Calculations on a neutral Hf vacancy (site 3 of 3) in Hf5ZrN6 (P-6m2) (48-atom cell) with GGA-PBE yield a mean radial displacement of the defect's first coordination shell (positive outward) of 0.099 angstrom and a displacement d_max of the most displaced host atom of 0.103 angstrom.
With GGA-PBEsol, we obtain for a neutral silicon monovacancy (V(Si)) in SiGe (P3m1) (36-site supercell) a mean radial displacement of the defect's first coordination shell (positive outward) of -0.234 angstrom and a displacement d_max of the most displaced host atom of 0.282 angstrom.
With PBE+D3(BJ), we obtain for a neutral tellurium monovacancy (V(Te)) in InTe (P63/mmc) (32-site supercell) a mean radial displacement of the defect's first coordination shell (positive outward) of -0.349 angstrom and a displacement d_max of the most displaced host atom of 0.361 angstrom.
With GGA-PBEsol, we obtain for a neutral oxygen monovacancy (V(O)) (next to 1 Nb and 1 Ta) in TaNbO5 (Pm) (+2.4% biaxial strain in the (001) plane of the ordered structure, 28-atom supercell) a mean radial displacement of the defect's first coordination shell (positive outward) of 0.363 angstrom and a displacement d_max of the most displaced host atom of 0.439 angstrom.
With GGA-PBE, we obtain for a neutral vanadium monovacancy (v(V)) in HfVH4 (R-3m) (24-site supercell) a mean radial displacement of the defect's first coordination shell (positive outward) of 0.048 angstrom and a displacement d_max of the most displaced host atom of 0.076 angstrom.
With GGA-PBE, we obtain for a neutral Se vacancy (site 4 of 8) in HfZrTi2Se8 (Pm) (24-atom cell) a mean radial displacement of the defect's first coordination shell (positive outward) of 0.298 angstrom and a displacement d_max of the most displaced host atom of 0.532 angstrom.
With r²SCAN, we obtain for a neutral lanthanum monovacancy (V(La)) in LaIr3B2 (P6/mmm) (36-site supercell) a mean radial displacement of the defect's first coordination shell (positive outward) of -0.038 angstrom and a displacement d_max of the most displaced host atom of 0.395 angstrom.
Calculations on a neutral nitrogen monovacancy (V(N)) (site 3 of 5) in Ga4Al2N5P (P3m1) (36-site supercell) with r²SCAN yield a mean radial displacement of the defect's first coordination shell (positive outward) of -0.160 angstrom and a displacement d_max of the most displaced host atom of 0.512 angstrom.
Calculations on a neutral sulfur monovacancy (V(S)) (next to 2 Mo and 1 Re) in MoReS2Te2 (Imm2) (24-site supercell) with r²SCAN yield a mean radial displacement of the defect's first coordination shell (positive outward) of -0.043 angstrom and a displacement d_max of the most displaced host atom of 0.070 angstrom.
Calculations on a neutral O vacancy (site 1 of 2) in HfZrSi2O8 (I-4m2) (36-atom cell) with GGA-PBE yield a mean radial displacement of the defect's first coordination shell (positive outward) of -0.222 angstrom and a displacement d_max of the most displaced host atom of 0.231 angstrom.
Calculations on a neutral nitrogen monovacancy (V(N)) (next to 3 Al and 1 Ga) in Ga2AlN3 (P63mc) (36-site supercell) with GGA-PBE yield a mean radial displacement of the defect's first coordination shell (positive outward) of -0.011 angstrom and a displacement d_max of the most displaced host atom of 0.153 angstrom.
With r²SCAN, we obtain for a neutral tin monovacancy (V(Sn)) in GeSi2C2Sn (P3m1) (24-site supercell) a mean radial displacement of the defect's first coordination shell (positive outward) of 0.118 angstrom and a displacement d_max of the most displaced host atom of 0.192 angstrom.
With GGA-PBEsol, we obtain for a neutral C vacancy in HfZrCN (R3m) (28-atom cell) a mean radial displacement of the defect's first coordination shell (positive outward) of 0.089 angstrom and a displacement d_max of the most displaced host atom of 0.096 angstrom.
Calculations on a neutral indium monovacancy (V(In)) (site 3 of 6) in In6As5Sb (Pm) (24-site supercell) with r²SCAN yield a mean radial displacement of the defect's first coordination shell (positive outward) of -0.195 angstrom and a displacement d_max of the most displaced host atom of 0.266 angstrom.
Calculations on a neutral titanium monovacancy (V(Ti)) in Mg2TiSiO6 (R3) (40-site supercell) with r²SCAN yield a mean radial displacement of the defect's first coordination shell (positive outward) of 0.171 angstrom and a displacement d_max of the most displaced host atom of 0.316 angstrom.
With GGA-PBE, we obtain for a neutral I vacancy in AgI (I-4m2) (under +3% of biaxial strain in the (001) plane, 32-atom cell) a mean radial displacement of the defect's first coordination shell (positive outward) of 1.004 angstrom and a displacement d_max of the most displaced host atom of 1.004 angstrom.